First-principles data

[r2SCAN+rVV10] LiLu2Ru [Fm-3m], (111) surface: surface energy γ = 1.36 J/m^2
[HSE06+D3] Cu₃Al₂Se₄Br [I-4m2, tetragonal]: formation energy from the elements = -0.67 eV atom⁻¹
[our DFT code (r2SCAN)] 4H-SiC, doped with 10^18.5 cm⁻³ Ga, grown at 1525 °C with anion share 0.8: log10 of the free hole concentration p in cm⁻³ = 17.65
[BEEF-vdW] Pd6As2P [I4/mmm]: formation energy from the elements = -0.29 eV atom⁻¹
[DFT (r2SCAN)] Nb₃Ru₂CuSn₃ (1 1 0) [Imm2, orthorhombic] (remark: may be polar): surface energy γ = 1.94 J/m^2
[DFT (r2SCAN)] ordered FeAs₀.₅P₀.₅ [P2₁/c, monoclinic]: calculated band gap = 0.00 eV
[hybrid DFT (HSE06)] Bi2ZnTiO6 [I4mm]: calculated smallest valence-to-conduction band separation at the same k-point = 3.70 eV
[DFT (r2SCAN)] ZrGa₂ [Imma, orthorhombic]: formation energy from the elements = -0.64 eV atom⁻¹
[VASP (PBEsol with hybrid band edges)] ZnTe with 3% CdTe, doped with 10^20 cm⁻³ As, grown at 1000 °C with anion share 0.25: log10 of the free hole concentration p in cm⁻³ = 19.88, log₁₀ of the concentration of compensating charges in cm⁻³ = 19.35, supersaturation of the dopant = 0.227 eV
[DFT (r2SCAN)] BaSc₄Au₃Pb [P4/nmm, tetragonal]: total magnetic moment per atom = 0.00 μB per atom
[r2SCAN+rVV10] HfGeS₄ [P2/m, monoclinic]: volume per atom = 22.9 Å³/atom
[DFT (r2SCAN)] LuSF [P-3m1, trigonal]: calculated smallest valence-to-conduction band separation at the same k-point = 3.68 eV
[DFT (r2SCAN)] TaRhGe [Pnma, orthorhombic]: formation energy from the elements = -0.59 eV atom⁻¹
[VASP (PBEsol with hybrid band edges)] (Zn, Te)-codoped GaSb (10^19.65 and 10^17.55 cm⁻³, respectively) grown at 600 °C with anion share 1 under a hydrogen partial pressure of 10^−1 bar and post-annealed at 400 °C (remark: in holes, at the solubility limit): log₁₀ of the upper limit on doping in cm⁻³ = 20.41
[learned potential, on a structure that it relaxed and DFT didn't] LaPdSb₂ (1 0 1) [P4/nmm, tetragonal]: adsorption energy of atomic carbon with the structure optimized and evaluated by a machine-learning potential = 3.21 eV, MLIP adsorption energy of CH₃ (MLIP-relaxed structure) = 0.67 eV, carbon adsorption energy minus CH₃ adsorption energy, relaxed and evaluated with a machine-learning interatomic potential = 2.54 eV
[DFT (r2SCAN)] Li₁₁Rh₇Pd₄Ga₂₂ [C2/m, monoclinic], hydrogen at an interstitial site: E_bind (single H interstitial) = -0.69 eV, effective volume of one added hydrogen atom = 6.6 Å^3, H-induced change in net cell magnetic moment (one atom added) = 0.00 Bohr magnetons